| Crystal | Functional | Remark | Log10 of the desorption rate constant in s⁻¹ (200 °C) | Log10 of the desorption rate constant in s⁻¹ (300 °C) | Log10 of the desorption rate constant in s⁻¹ (400 °C) |
|---|---|---|---|---|---|
| O2 adsorbed on the W (110) facet | detailed balance with unit sticking on optB88-vdW//rev-vdW-DF2 | the same calculation in rev-vdW-DF2 missed its lab check on binding energies; some starts fell apart, so it may be short-lived | -1.2 | 1.7 | 3.7 |